Computed values

compound  case  method  remark  result
Si(100)-(2×1), with one H on each dimer atom, then modified (H replaced by I: 6.8 per nm²)  recoil ejection of I from the surface, kick along the outward normal to the I atom, which has 1 I-Si bond to the surface and is outermost, 1.18 nm² cell at 0 K  PBEsol on r2SCAN geometries  the same calculation in r2SCAN missed its lab check on differences between elements' cohesive energies  unrelaxed removal energy of neutral I (all atoms fixed) 3.06 eV
chlorinated monoclinic HfO2(-111), with 2.3 terminal Cl and 6.9 bridging Cl per nm²  recoil ejection of O from the surface, kick along the outward normal to the O atom, which has 4 O-Hf bonds to the surface and lies 3.14 Å below the highest atom, 1.31 nm² cell at 0 K  PBEsol on r2SCAN geometries  not checked against measurements  unrelaxed removal energy of neutral O (all atoms fixed) 9.75 eV
clean TiN(100) surface after addition of 5.6 H/nm²  recoil ejection of TiH from the surface, whole-group outward normal kick of TiH (shared ligands counted), surface bonds 4 Ti-N + 3 H-Ti, Ti depth 2.37 Å below the highest atom, 0.71 nm² cell at 0 K  RPBE on r2SCAN geometries  not checked against measurements  unrelaxed removal energy of neutral TiH (all atoms fixed) 8.05 eV
initially clean Ge(100)-p(2×2) (asymmetric dimers) with 1.6 HF/nm² added  recoil ejection of F from the surface, outermost F coordinated to 1 Ge of the surface, kicked straight out along the normal, lateral cell area 1.28 nm², 0 K  r²SCAN  this method missed its lab check on differences between elements' cohesive energies  unrelaxed removal energy of neutral F (all atoms fixed) 4.86 eV
rearranged form of amorphous Al2O3 with OH, then modified (OH replaced by Br: 0.9 per nm²)  recoil ejection of Br from the surface, kick along the outward normal to the Br atom, which has 1 Br-Al bond to the surface and lies 0.55 Å below the highest atom, 1.11 nm² cell at 0 K  r²SCAN  not checked against measurements; a learned potential made the glass  unrelaxed removal energy of neutral Br (all atoms fixed) 5.05 eV
α-cristobalite SiO2(101) with 4.9 Si-CH3 per nm²  recoil ejection of Si(CH3) from the surface, kick along the outward normal to the group Si(CH3) as a whole, which has 3 Si-O bonds to the surface and whose Si lies 2.42 Å below the highest atom, 1.63 nm² cell at 0 K  r²SCAN  not checked against measurements  unrelaxed removal energy of neutral Si(CH3) (all atoms fixed) 16.27 eV
initially bare Mo(110), then modified (added F: 10.7 per nm²)  recoil ejection of F from the surface, kick along the outward normal to the F atom, which has 2 F-Mo bonds to the surface and is outermost, 0.84 nm² cell at 0 K  r²SCAN  this method missed its lab check on differences between elements' cohesive energies  unrelaxed removal energy of neutral F (all atoms fixed) 5.22 eV
Si0.5Ge0.5(100)-2×1:H (one per dimer atom) + O (0.8 per nm²)  recoil ejection of SiO from the surface, whole-group outward normal kick of SiO (shared ligands counted), surface bonds 3 Si-Ge + 1 O-Si, Si depth 2.83 Å below the highest atom, 1.22 nm² cell at 0 K  PBEsol on r2SCAN geometries  not checked against measurements  unrelaxed removal energy of neutral SiO (all atoms fixed) 7.10 eV
initially bare W(110), then modified (added F: 14.2 per nm²)  recoil ejection of F from the surface, kick along the outward normal to the F atom, which has 2 F-W bonds to the surface and is outermost, 0.85 nm² cell at 0 K  RPBE on r2SCAN geometries  the same calculation in r2SCAN missed its lab check on differences between elements' cohesive energies  unrelaxed removal energy of neutral F (all atoms fixed) 4.79 eV
fluorinated wurtzite ZnO(0001), with 5.6 bridging F per nm²  recoil ejection of ZnF from the surface, kick along the outward normal to the group ZnF as a whole with ligands that it shared with its neighbours, which has 3 Zn-O, 1 Zn-F and 2 F-Zn bonds to the surface and whose Zn lies 1.10 Å below the highest atom, 1.08 nm² cell at 0 K  r²SCAN  not checked against measurements  unrelaxed removal energy of neutral ZnF (all atoms fixed) 8.50 eV
(111)-oriented aluminum with 10.9 × 10¹⁴ fluorine atoms/cm² added to its bare surface  recoil ejection of F from the surface, outermost F coordinated to 1 Al of the surface, kicked straight out along the normal, lateral cell area 0.83 nm², 0 K  r2SCAN+rVV10 on r2SCAN geometries  the same calculation in r2SCAN missed its lab check on differences between elements' cohesive energies  unrelaxed removal energy of neutral F (all atoms fixed) 7.06 eV
β-Si3N4(0001) with surface densities of 6.0 nm⁻² NH2 and 6.0 nm⁻² NH, further modified by 0.7 nm⁻² of added HF  recoil ejection of SiF(NH2) from the surface, recoil group: whole SiF(NH2), direction: outward normal, Si-N bonds to surface: 2, depth of group's Si below highest atom: 1.57 Å, cell: 1.50 nm², temperature: 0 K  HSE06 on r2SCAN geometries  not checked against measurements  unrelaxed removal energy of neutral SiF(NH2) (all atoms fixed) 8.52 eV
monolayer of MoS2, then modified (added H: 8.6 per nm²)  recoil ejection of H2S from the surface, kick along the outward normal to the group H2S as a whole, which has 1 S-Mo bond to the surface and whose S lies 0.66 Å below the highest atom, 1.40 nm² cell at 0 K  r²SCAN  not checked against measurements  unrelaxed removal energy of neutral H2S (all atoms fixed) 0.43 eV
initially clean a-InGaZnO4 carrying 7.7 HF per square nanometre  recoil ejection of InF from the surface, In at z_top − 1.80 Å (z_top = highest atom), InF kicked as one unit along the outward normal, bonded to the surface via 3 In-O and 2 In-F, A = 1.16 nm², T = 0 K  RPBE on r2SCAN geometries  not checked against measurements; a learned potential made the glass  unrelaxed removal energy of neutral InF (all atoms fixed) 7.12 eV
(111)-oriented copper with 6.1 × 10¹⁴ fluorine atoms/cm² added to its bare surface  recoil ejection of F from the surface, primary knock-on atom F in the topmost position, 3 F–Cu bonds to the slab, directed along the normal toward vacuum, 0.66 nm² cell, 0 K  r2SCAN+rVV10 on r2SCAN geometries  the same calculation in r2SCAN missed its lab check on differences between elements' cohesive energies  unrelaxed removal energy of neutral F (all atoms fixed) 4.11 eV
Ru(0001), with a quarter layer of O in hcp hollows (2×2)  recoil ejection of Ru from the surface, Ru launched straight out along the surface normal, 10×Ru-Ru + 1×Ru-O bonds, 1.14 Å under the highest atom, A = 1.01 nm², T = 0 K  RPBE on r2SCAN geometries  the same calculation in r2SCAN missed its lab check on differences between elements' cohesive energies  unrelaxed removal energy of neutral Ru (all atoms fixed) 7.79 eV
clean β-Ga2O3 (010) surface after reconstruction  recoil ejection of O from the surface, velocity given to the outermost O atom at 50° from the outward normal, random unshadowed azimuth, O-Ga bonds to the surface: 2, 1.37 nm² cell, T = 0 K  RPBE on r2SCAN geometries  not checked against measurements  unrelaxed removal energy of neutral O (all atoms fixed) 5.84 eV
MgO(100) with each replaced O exchanged for 2 F, 2.8 per nm², starting from the bare surface  recoil ejection of F from the surface, fluorine at a depth of 2.01 Å from the slab's highest atom, attached through 4 F–Mg bonds, recoiling perpendicularly outward, 0 K, 1.41 nm² cell  r²SCAN  not checked against measurements  unrelaxed removal energy of neutral F (all atoms fixed) 7.74 eV